## YCo2P2 (space group I4/mmm)
SevenNet-l3i5 (machine-learned potential) results
atomic volume: 14.0 Å3/atom

## Sn2SiGe3 (space group P3m1)
HSEsol+SOC results
electronic density of states near the Fermi level (within about 0.2 eV): 0.023 states/eV per atom

## WMoTeS2Se (space group Pm)
rVV10 results
remark: doubtful: it relaxed to a cell whose proportions differ from the given one's by over 8%
effective mass of electrons: 0.65 m_e

## CsSnCl3 (space group I4/mcm)
DFT (r2SCAN) results
effective mass of electrons: 0.21 m_e